{"formula": "non-crystalline SiOₓ of composition x = 1.75 (Si40O70 cell)", "case": "reaction Si-Si + HBr → Si-Br + H-Si of one molecule with one Si-Si bond, reaction at one typical bond 2.35 Å long, with 3 O and 1 Si around the attacked silicon and 3 O and 1 Si around the outgoing one, whose remaining bonds lie 106°, 109° and 117° from the reacting bond", "xc": "transition-state theory on r2SCAN+rVV10", "remark": "not checked against measurements; the glass is a bond-switching model; other bonds change too; no tunnelling or back reaction", "log10 of the frequency factor in s⁻¹ at 900 °C, zero-point term included": 12.1}
{"formula": "gas-phase dissociative electron attachment e⁻ + SeMe(tBu) → Se(tBu)⁻ + CH3", "xc": "PBE0-D3(BJ)//ωB97X-D3(BJ)", "remark": "not checked against measurements", "thermodynamic threshold energy at 0 K [eV]": 0.82}
{"formula": "germanium dangling bond with two Si back-bonds and one Ge back-bond near the SiO2/Si0.5Ge0.5(001) interface, Si0.5Ge0.5 relaxed", "case": "0.5 Å into the Si0.5Ge0.5 from interface 2, total charge -1, reaction: Ge-H + H in a bond of the channel → bare Ge + H2", "xc": "r2SCAN + transition-state theory with a kT/h prefactor", "remark": "one path at one site in one model; the bonds that change differ from those named; may include a change elsewhere in the stack; the same calculation in HSE06 missed its lab check", "order of magnitude, log10(k/s⁻¹), of the forward rate with zero-point vibrational energy correction at 125 °C": 1.9, "order of magnitude, log10(k/s⁻¹), of the forward rate with zero-point vibrational energy correction at 400 °C": 6.6, "decadic logarithm of the ZPVE-corrected rate constant of the reverse reaction in s⁻¹ at 125 °C": -4.5, "decadic logarithm of the ZPVE-corrected rate constant of the reverse reaction in s⁻¹ at 400 °C": 2.8}
{"formula": "hafnon (HfSiO4)", "case": "complex formed by a substitutional Al impurity at the Si site and a substitutional F impurity at the O site, most stable configuration of each charge state", "xc": "HSE06", "remark": "not checked against measurements", "formation energy change ΔE_form of the defect in charge state 0 for a -1.5% hydrostatic change in cell volume [meV]": 93, "formation energy change ΔE_form of the defect in charge state 0 for a +1.5% hydrostatic change in cell volume [meV]": -93, "ΔE_form (-2% biaxial strain, (001) plane, q = 0) [meV]": 69, "ΔE_form (+2% biaxial strain, (001) plane, q = 0) [meV]": -52, "E_form(ε = -1%) − E_form(ε = 0), uniaxial σ ∥ [100], q = 0, lowest-energy orientation [meV]": -14, "E_form(ε = +1%) − E_form(ε = 0), uniaxial σ ∥ [100], q = 0, lowest-energy orientation [meV]": -42}
{"formula": "a-GaZnO (Ga:Zn = 2:1)", "case": "O atom (bonded to 3 Ga; 3.69 Å from the defect) (the higher in coupling of 2 such) at interstitial H (charge +1; as a hydroxyl; nearest metals Zn at 2.3 Å, Ga at 2.4 Å, Zn at 2.5 Å, Ga at 2.7 Å and Ga at 3.2 Å)", "xc": "HSE06 on r2SCAN geometries", "remark": "such values missed their lab check; a learned potential made the glass; includes a lasting rearrangement of the glass", "C_Q (e²qQ/h) of ¹⁷O [MHz]": 5.85}
{"formula": "reaction Hf(N(CH3)2)(NH2)(Cp)* → Hf(HN(CH3)2)Cp(NH)* on Hf/N-terminated HfN(100)", "xc": "r2SCAN+rVV10//rev-vdW-DF2", "remark": "this method puts whole depositions too far uphill", "ΔrE for separately adsorbed species [eV]": 1.50}
{"formula": "Co_i in amorphous Ge2As3Se5", "case": "charge: +1, configurational average over supercells", "xc": "DD-PBE0 on r2SCAN geometries", "remark": "not checked against measurements; a learned potential made the glass; the guest binds to a flaw of the glass in some cells", "diffusion barrier for 10 Å of travel starting at the global-minimum site [eV]": 1.10}
{"formula": "fivefold site of GaF3(01-12)", "case": "reaction Ga* + 3 F* + HBr(g) → Ga vacancy + GaF2Br(g) + HF(g) at a top Ga atom (originally bonded to 5 F), in-plane supercell area: 2.01 nm2", "xc": "r2SCAN+rVV10", "remark": "this method missed its lab check on which materials etch", "ΔE_rxn per atom removed (overall reaction) [eV]": 4.19}
{"formula": "H/Si(110) at a coverage of one H on every top-layer Si atom", "case": "etch step (*Si)(*SiH)2Si• + SF6(g) → (*Si)(*SiH)2SiF + SF5(g) (the dangling bond taking F from SF6), lateral cell size: 1.25 nm²", "xc": "r2SCAN+rVV10", "ZPE(TS) − ZPE(adsorbed reactant) [eV]": -0.08, "ZPE correction to the transition-state energy relative to the separated reactants [eV]": -0.09, "zero-point energy correction to the adsorption energy prior to reaction [eV]": 0, "zero-point contribution to ΔE_rxn from separated reactants to separated products [eV]": -0.08}
{"formula": "a-HfO2/a-InGa3Zn2O8 stack", "case": "Ga atom (bonded to 5 O at 1.84 to 2.08 Å; 2.5 Å from the defect's centre; 5.7 Å into the amorphous InGa3Zn2O8 from the other interface) at an O vacancy with added 2 H (charge +4; 6.2 Å into the amorphous InGa3Zn2O8 from the interface) in a stack", "xc": "PBEsol ΔSCF on HSE06 geometries", "remark": "atoms' shifts narrowly missed their lab check; one small model of the interface; includes a wider rearrangement of the stack; atoms move off their sites; the passivant doesn't stay bonded at the defect", "Ga 2p CLS vs. mean BE inside defect-free a-InGa3Zn2O8 [eV]": 0.48, "Ga 2p initial-state shift with respect to the average binding energy in the interior of the amorphous InGa3Zn2O8 without the defect [eV]": 0.48, "final-state term in ΔEB(Ga 2p), taking the interior mean of the defect-free amorphous InGa3Zn2O8 as zero [eV]": 0.00}
{"formula": "monoclinic (P21/c) ZrO2 with La on 3.12% of the cation sites, Sc on 3.12% of the cation sites and compensating vacancies on 1.56% of the O sites", "case": "stress-free, one quasi-random Zr30LaScO63 cell", "xc": "HSE06 on r2SCAN+rVV10 geometries", "remark": "not checked against measurements", "energy relative to the polar orthorhombic Pca2_1 phase [meV per formula unit]": -48.9}
{"formula": "a-InGaO (In:Ga = 1:2)", "case": "O atom (bonded to 1 In and 2 Ga; 2.75 Å from the defect) at an O vacancy holding one H (charge -1; as H on metal; the missing O was bonded to 1 In and 2 Ga; nearest metals Ga at 1.5 Å, In at 1.6 Å, Ga at 2.3 Å, Ga at 3.3 Å and In at 3.4 Å)", "xc": "HSE06 on r2SCAN geometries", "remark": "such values missed their lab check; a learned potential made the glass; metals trap two of the electrons, and in HSE06 such forms are almost never as stable as charge +1", "C_Q (e²qQ/h) of ¹⁷O [MHz]": 5.25}